Relaxed structures from a DFT study of the aqueous cleavage of the W-O bond of WO2(OH)-OWO2OH (a cluster model of WO3) by H3PO4; 1 further explicit water

They can include metastable forms and fragments. Learned potentials proposed many of the starting structures.

The reactants' complex (7 H, 12 O, 1 P and 2 W atoms, singlet), relaxed in B3LYP-D4 in a continuum of water:
22
pbc="F F F"
O -1.424 -2.339 -1.094
W -0.025 -1.86 -2.02
O 0.086 -2.856 -3.427
O -0.242 -0.093 -2.55
O 1.51 -2.071 -0.956
W 2.249 -1.322 0.65
O 3.537 -2.33 1.251
O 2.893 0.3 0.32
O 0.991 -1.196 1.884
O -2.743 1.944 1.127
P -1.724 0.826 0.707
O -2.61 -0.396 0.3
O -0.879 1.34 -0.42
O -0.919 0.497 1.996
O 1.455 2.3 -0.112
H -0.551 0.53 -1.822
H -0.155 -0.185 1.93
H -3.339 1.742 1.872
H -2.16 -1.154 -0.177
H 0.49 1.948 -0.206
H 2.076 1.475 0.092
H 1.483 2.9 0.656

The products' complex (7 H, 12 O, 1 P and 2 W atoms, singlet), relaxed in B3LYP-D4 in a continuum of water:
22
pbc="F F F"
O 0.894 1.989 0.056
W 2.01 1.241 -1.086
O 2.613 -0.253 -0.356
O 3.431 2.403 -1.553
O 1.122 0.838 -2.558
W -1.928 -0.988 -1.214
O -0.853 -2.353 -1.233
O -3.49 -1.528 -1.702
O -1.367 0.253 -2.456
O -0.819 1.503 1.853
P -1.311 0.034 1.933
O -2.447 0.024 3.018
O -0.294 -0.987 2.291
O -2.013 -0.272 0.554
O 1.168 -2.131 0.547
H 4.017 2.768 -0.866
H -0.37 0.478 -2.55
H -0.119 1.713 1.125
H -3.16 0.679 2.91
H 0.604 -1.687 1.285
H 1.795 -1.397 0.182
H 0.517 -2.327 -0.18

An intermediate (7 H, 12 O, 1 P and 2 W atoms, singlet), relaxed in B3LYP-D4 in a continuum of water:
22
pbc="F F F"
O -0.057 2.823 -1.109
W 0.603 1.775 -2.328
O -0.74 0.957 -3.062
O 1.594 2.795 -3.553
O 1.611 0.492 -1.445
W 1.646 -0.609 0.164
O 2.342 0.518 1.262
O 2.893 -1.688 -0.354
O 1.164 -2.027 1.658
O -2.468 -0.175 -1.158
P -1.747 -0.193 0.247
O -2.552 -0.945 1.235
O -1.573 1.303 0.732
O -0.33 -0.772 -0.015
O -0.873 -1.872 3.16
H 1.597 2.592 -4.507
H 0.349 -1.929 2.294
H -1.934 0.204 -1.9
H -1.58 -1.537 2.55
H -1.067 1.906 0.134
H -0.781 -1.194 3.848
H 1.903 -2.426 2.147

An intermediate (7 H, 12 O, 1 P and 2 W atoms, singlet), relaxed in B3LYP-D4 in a continuum of water:
22
pbc="F F F"
O 1.043 -0.604 2.855
W 2.13 0.197 1.568
O 3.79 0.009 2.028
O 1.764 1.918 1.445
O 1.782 -0.602 -0.042
W 0.601 -0.882 -1.648
O 1.67 -1.934 -2.462
O 1.133 0.843 -2.181
O -0.798 -1.006 -2.926
O -1.061 0.191 -0.356
P -1.438 -1.125 0.367
O -1.34 -1.154 1.849
O -2.9 -1.585 -0.029
O -0.414 -2.075 -0.393
O -0.563 2.46 0.528
H -1.175 2.734 1.235
H -1.601 -0.462 -2.856
H 0.851 1.639 -1.695
H 0.092 -0.794 2.57
H -3.085 -1.604 -0.986
H 0.368 2.331 0.943
H -0.849 1.507 0.185

An intermediate (7 H, 12 O, 1 P and 2 W atoms, singlet), relaxed in B3LYP-D4 in a continuum of water:
22
pbc="F F F"
O 3.282 1.839 -1.545
W 2.538 0.276 -1.645
O 2.966 -0.59 -3.267
O 3.111 -0.713 -0.301
O 0.753 0.47 -1.467
W -1.11 0.694 -0.465
O -2.621 0.877 0.327
O -1.798 0.001 -2.069
O -0.789 2.528 -0.716
O -0.687 -1.234 0.231
P 0.116 -0.824 1.498
O 1.533 -1.422 1.586
O -0.559 -1.267 2.808
O 0.083 0.711 1.261
O -2.956 -0.465 2.929
H 2.189 -1.166 0.839
H 0.07 2.813 -1.077
H -3.066 0.035 2.096
H 3.283 -0.092 -4.041
H -1.56 -0.975 2.898
H -3.598 -1.191 2.877
H -1.178 -0.305 -2.755

An intermediate (7 H, 12 O, 1 P and 2 W atoms, singlet), relaxed in B3LYP-D4 in a continuum of water:
22
pbc="F F F"
O -1.591 -3.347 -1.214
W -1.49 -2.12 -0.002
O -3.158 -2.447 0.87
O -0.143 -2.615 0.994
O -0.996 -0.637 -1.073
W -0.075 0.963 -1.506
O 0.098 0.784 -3.212
O -1.32 2.148 -1.289
O 1.313 2.661 -1.448
O 1.765 0.135 -0.82
P 1.696 0.384 0.704
O 1.813 -0.927 1.532
O 2.951 1.157 1.243
O 0.38 1.131 0.853
O -1.827 -0.313 1.426
H 0.957 3.509 -1.765
H 2.182 2.535 -1.869
H -3.671 -3.215 0.567
H 1.083 -1.6 1.366
H 3.085 2.049 0.875
H -2.003 -0.534 2.354
H -1.049 0.298 1.414

An intermediate (7 H, 12 O, 1 P and 2 W atoms, singlet), relaxed in B3LYP-D4 in a continuum of water:
22
pbc="F F F"
O 1.118 -0.796 2.957
W 2.042 0.307 1.775
O 3.686 0.455 2.306
O 1.303 1.888 1.727
O 1.951 -0.357 0.043
W 0.736 -0.534 -1.494
O 1.291 -2.011 -2.137
O 1.855 0.618 -2.484
O -0.785 -0.296 -2.599
O -2.343 0.407 0.429
P -1.72 -0.983 0.844
O -1.383 -1.095 2.287
O -2.847 -2.044 0.527
O -0.523 -1.235 -0.099
O -0.146 1.547 -0.627
H 0.343 1.907 0.151
H -1.51 0.319 -2.397
H 1.866 1.581 -2.352
H 0.125 -0.913 2.774
H -3.169 -2.055 -0.392
H -0.226 2.269 -1.273
H -1.668 1.02 0.033

The products' complex (7 H, 12 O, 1 P and 2 W atoms, singlet), relaxed in B3LYP-D4 in a continuum of water:
22
pbc="F F F"
O 2.892 0.151 -0.184
W 2.143 1.675 -0.942
O 3.442 2.687 -1.474
O 1.143 2.634 0.29
O 1.158 1.244 -2.328
W -1.772 -0.946 -1.449
O -0.552 -2.178 -1.498
O -3.237 -1.613 -2.067
O -1.282 0.448 -2.556
O -1.054 1.759 1.339
P -1.424 0.353 1.624
O -2.563 0.342 2.708
O -0.301 -0.564 2.185
O -2.018 -0.375 0.357
O 1.282 -1.789 0.544
H 0.273 2.28 0.679
H -0.316 0.767 -2.527
H 2.311 -0.633 0.071
H -2.864 -0.535 3.007
H 0.323 -1.044 1.537
H 1.688 -2.594 0.905
H 0.728 -2.068 -0.221

The products' complex (7 H, 12 O, 1 P and 2 W atoms, singlet), relaxed in B3LYP-D4 in a continuum of water:
22
pbc="F F F"
O -0.437 1.097 1.961
W -1.122 2.351 0.936
O -1.61 3.7 1.9
O -2.631 1.692 0.064
O 0.173 2.931 -0.261
W -0.91 -1.781 -0.88
O -2.336 -0.783 -0.821
O -1.327 -3.429 -0.616
O -0.596 -1.85 -2.745
O 0.968 -1.236 -0.569
P 2.003 -0.11 -0.319
O 2.037 0.163 1.232
O 1.79 1.103 -1.15
O 3.424 -0.712 -0.631
O -0.905 -1.513 1.312
H -2.58 0.763 -0.311
H -0.582 -1.025 -3.262
H 3.647 -1.547 -0.181
H 1.191 0.529 1.601
H -0.794 -0.57 1.604
H 0.822 2.25 -0.649
H -0.225 -2.025 1.783

The reactants' complex (7 H, 12 O, 1 P and 2 W atoms, singlet), relaxed in B3LYP-D4 in a continuum of water:
22
pbc="F F F"
O 0.592 2.304 -0.024
W -0.11 1.843 1.507
O 1.397 2.174 2.604
O -1.234 3.036 2.046
O -0.277 0.013 2.192
W 0.152 -1.735 1.719
O 1.688 -1.74 0.883
O 0.27 -2.73 3.128
O -1.144 -2.452 0.584
O 1.545 -1.33 -1.752
P 0.313 -0.491 -2.241
O 0.216 -0.8 -3.78
O -0.931 -0.774 -1.46
O 0.687 1.022 -2.297
O -1.801 1.003 0.331
H 0.666 1.519 -1.42
H -1.151 -1.984 -0.303
H 1.63 -1.467 -0.763
H 0.02 -1.725 -4.015
H -1.518 0.334 -0.357
H 1.291 2.293 3.563
H -2.3 1.687 -0.147
